DFT results

Crystal  Space group  System  Theory  Remark  Result
pristine copper (111) substrate  -  C atom (bonded to 3 H and Si; one of 3 alike) of intact adsorbed SiMe3(OMe), coverage 1.14 per nm²  RPBE ΔSCF on r²SCAN+rVV10 geometries  its lab check passed, but had no case like this; the hole is probably overscreened in this small cell  EB(C 1s) (EF = 0, calibrated to one experimental line) 284.10 eV
amorphous InGaZnO4 (a-InGaZnO4)  -  O atom (bonded to 3 In and 1 Zn; 3.17 Å from the defect) at an O vacancy holding one H (charge -1; as H on metal; the missing O was bonded to 1 Ga and 3 Zn; nearest metals Zn at 1.8 Å, Zn at 1.9 Å, Zn at 2.0 Å, Ga at 3.0 Å and In at 3.3 Å)  LAK on r²SCAN geometries  such values missed their lab check; a learned potential made the glass; it may ionize in a larger cell; metals trap two of the electrons, and in HSE06 such forms are almost never as stable as charge +1  C_Q (e²qQ/h) of ¹⁷O -3.01 MHz
Mo(NH)(CO)(ad) → MoN(CO)(ad) + H(ad) on β-Mo2N(001) (Mo/N-terminated)  -  -  r²SCAN+rVV10//rev-vdW-DF2  the same calculation in rev-vdW-DF2 missed its lab check  forward activation barrier from the adsorbed reactant 1.37 eV
SiH2I2 on hydroxylated α-Al2O3(0001) with 15.3 bridging OH per nm²  -  coverage 0.73 per nm², intact  ωB97M-V//r²SCAN+rVV10  not checked against measurements  Ead (negative values indicate attraction to the surface) -0.73 eV
non-crystalline HfF4  -  ligand transfer F* + Hhfac → hfac* + HF, which hands hfac to a top Hf atom (originally bonded to 6 F), 1.39 nm² cell  r²SCAN+rVV10  one site of one small amorphous model; the saddle may be that of another motion  Bader charge of the reacting F atom in the activated complex -0.73 e; Bader charge of the reacting Hf atom in the activated complex 2.89 e; Bader charge of the reacting H atom in the activated complex 0.76 e
anatase cell of 8 TiO2 units with 2 La and 1 Mo occupying Ti positions  -  lowest arrangement found, stress-free, space group P1  DD-PBE0 on r²SCAN+rVV10 geometries  not checked against measurements; the anatase cell is probably only metastable; the anatase cell is partly reconstructed  theoretical energy gap 3.8 eV
amorphous 4:2:3 indium-gallium-zinc oxide  -  O atom (neighbours Ga at 1.91 Å (which has 4 O), Zn at 2.00 Å (3 O), In at 2.13 Å (5 O); 2.35 Å from the defect) at an O vacancy holding one H (charge -1; as H on metal; the missing O was bonded to 1 In, 1 Ga and 2 Zn; nearest metals Zn at 1.6 Å, In at 2.0 Å, In at 2.2 Å, Zn at 2.3 Å and Ga at 3.0 Å)  HSE06 on r²SCAN geometries  such values missed their lab check; a learned potential made the glass; it may ionize in a larger cell; metals trap two of the electrons, and in HSE06 such forms are almost never as stable as charge +1  C_Q (e²qQ/h) of ¹⁷O 5.15 MHz; asymmetry parameter η of the electric field gradient tensor 0.68
reaction MoCpN(CO)2* → MoN(CO)2* + (Cp)* on Mo(110)  -  -  harmonic transition-state theory on r²SCAN+rVV10//rev-vdW-DF2  the same calculation in rev-vdW-DF2 missed its lab check on barriers; only an estimate, as no saddle converged  base-10 logarithm of the forward reaction rate constant in s⁻¹ at 200 °C -10.8; base-10 logarithm of the forward reaction rate constant in s⁻¹ at 300 °C -6.6; base-10 logarithm of the forward reaction rate constant in s⁻¹ at 400 °C -3.6; log10 of the reverse rate coefficient in s⁻¹ per surface site at 300 °C, for unit coverages of the reacting species -2.2
otherwise H-covered Si(110)  -  band of the twist of SiH2 bonded to Cl and Ge (one mode per cell) at the reacting site after the step SiH2Cl2(g) → SiH2Cl* + Cl* (at two bonded surface atoms (bare Ge and bare Ge)), 1.3 nm² cell  PBEsol  not checked against measurements; the product may have lower forms; rough, from few k-points  sum of the two in-plane components of the infrared intensity per cell 16 km/mol
perovskite SrTiO3 with 1 Hf for Ti in 4 formula units  -  stress-free, space group P1  r²SCAN+rVV10  not checked against measurements; its symmetry isn't settled  effective coordination number of Hf 6; maximum displacement of hafnium atoms from their ideal sites 0.02 Å; ⟨Ti–X⟩ bond length 1.950 Å; min. Ti bond length 1.858 Å; effective coordination number of Ti 5.8; maximum displacement of titanium atoms from their ideal sites 0.12 Å
Si2 Ti1  Fddd  free-standing 0.47 nm diameter [100] nanowire, with a the shortest axis and c the longest, 6 atoms per repeat, as Ti2Si4, 300 K, current along the wire  RPBE on rescaled r²SCAN geometries  not checked against measurements; partly reconstructed from the ideal cut; another spin state competes; very sensitive to the Fermi level  G_ball (ΔEF = -0.2 eV) 0.564 G₀; G_ball (ΔEF = -0.1 eV) 0.858 G₀; G_ball (ΔEF = +0.1 eV) 1.18 G₀; G_ball (ΔEF = +0.2 eV) 0.918 G₀
pristine rhodium (111) substrate  -  surface Rh atom (bonded to 9 Rh, and to C and S of the adsorbate; 0.2 Å above the adsorbate-free surface's top heavy atom) beside reacted thiophene (rearranged), coverage 1.01 per nm²  r²SCAN on r²SCAN+rVV10 geometries  other products may be lower  Bader charge on Rh in the ground state 0.12 e; Bader charge of Rh with the core hole (hole charge included) -0.01 e